DFT results

At the r2SCAN meta-GGA level, a self-trapped electron polaron in tetragonal MgZnS2 in P-4m2 (remark: no self-trapped carrier was found) shows a polaron self-trapping energy of 0.00 eV.

At the r2SCAN+rVV10 level, a self-trapped hole (STH) in tetragonal Mg2SnSiAs4 in I-4 (remark: no self-trapped carrier was found) shows a polaron self-trapping energy of 0.00 eV.

At the r2SCAN meta-GGA level, a self-trapped electron in Zn3GaAlSe6 in R3 (remark: no self-trapped carrier was found) shows a polaron self-trapping energy of 0.00 eV.

According to r2SCAN meta-GGA, a self-trapped electron in YP5 in P21/m (remark: no self-trapped carrier was found) has a polaron self-trapping energy of 0.00 eV.

At the r2SCAN+rVV10 level, a self-trapped electron polaron in rhombohedral Cd4SeS3 in R3m (remark: no self-trapped carrier was found) shows a polaron self-trapping energy of 0.00 eV.

According to r2SCAN meta-GGA, a self-trapped electron in hexagonal BaAl2O4 in P63 (remark: no self-trapped carrier was found) has a polaron self-trapping energy of 0.00 eV.

According to r2SCAN meta-GGA, a self-trapped electron polaron in rhombohedral ZnAlPSe in R3m (remark: no self-trapped carrier was found) has a polaron self-trapping energy of 0.00 eV.

At the r2SCAN+rVV10 level, a self-trapped hole (STH) in orthorhombic TaI2Cl2 in Immm shows a polaron self-trapping energy of 0.31 eV, a height of the level above the top of the valence band of 0.76 eV and a distortion energy E_dist of 0.45 eV.